DFT results

| Formula | Space group | System | Functional | Remark | Result |
|---|---|---|---|---|---|
| monoclinic zirconium dioxide | - | O-site Cl neighboring Zr-site Sc, charge +1, spin 1/2, on the O site with 3 Zr at a mean 2.09 Å, about C1 symmetry, nucleus: Zr with 6 O at 2.03 to 2.28 Å and 1 Cl at 2.54 Å, 4.92 Å from the atom with the most spin | r2SCAN on HSE06 geometries | this charge is never the stable one | quadrupolar coupling constant of ⁹¹Zr -37.9 MHz; Voronoi spin population of the atom 0.015 electrons |
| HfZrO4 (HZO) | Pc | O-site C neighboring Hf-site Ti, polar orthorhombic phase, Hf and Zr in alternate (001) planes, charge -1, spin 1/2, on the O site with 2 Hf and 1 Zr at a mean 2.11 Å, about C1 symmetry, nucleus: Zr with 6 O at 2.03 to 2.32 Å and 1 C at 2.27 Å, 2.27 Å from the atom with the most spin | r2SCAN on HSE06 geometries | not checked against measurements; this charge is never the stable one | quadrupolar coupling constant of ⁹¹Zr 18.1 MHz |